When an atomically thin sheet of Ta<sub>2</sub>Te<sub>3</sub> is calculated with MS-PBEl (remark: doubtful), the density of states within about 0.4 eV of the Fermi level is 0.389 states/eV per atom. We ran PBEsol on triclinic SrSbVO<sub>5</sub> (P-1, triclinic) and found that its formation energy is -2.36 eV per atom. We ran PET-OMat-S (machine-learned potential) on the (10-10) face of trigonal LiTl<sub>2</sub>TiCl<sub>6</sub> (P-3m1, trigonal) (t<sub>film</sub> = 17.8 Å) and found that its surface energy is 0.05 J/m². We ran r2SCAN+D3(BJ)-ATM on Sc<sub>Cd</sub> in CdSnP<sub>2</sub> chalcopyrite (1 out of 8) (remark: doubtful) and found that its net spin moment of the cell is 0.407 μB and its largest spin moment on one atom is 0.126 μB.